Q: What does HSE06 give for a 2D sheet of MoSSe (bilayer, 180° twist, Se on top of S)?
A: The calculated smallest valence-to-conduction band gap at the same k-point is 1.488 eV.